Bi3SbSe4Te2 (Cm); optB86b-vdW (remark: doubtful: it includes the strain energy of another functional's geometry); mixing energy relative to Sb<sub>2</sub>Se<sub>2</sub>Te and Bi<sub>2</sub>Se<sub>2</sub>Te in the R3m structure: 6.146 meV per atom